First-principles data

compound  space group  theory  calculated band gap E_g [eV]
Co2MnO5(OH)  Cm  hybrid DFT (HSE06)  0.94
Lu2NiO4  #4  r²SCAN+U  3.57